First-principles data

Sc4SiGeS2 (space group I-4m2), at the lattice parameters of Y4SiGeS2 / LDA / density of states within about 0.2 eV of the Fermi level 0.223 states/eV per atom
ScIn2N3 (space group P-3m1), (0001) plane strained biaxially by -1.5% / WC / computed band gap 1.11 eV